Mo2WTa3 [Cmmm, No. 65]
functional: r2SCAN meta-GGA
enthalpy of formation: -0.1 eV atom⁻¹

CuAuSrGe2 [I-4m2, No. 119], substitutional Si on the Ge site (Si_Ge), 1 in 10
functional: optB88-vdW
remark: doubtful: it includes the strain energy of another functional's geometry
substitution energy: 0.0 eV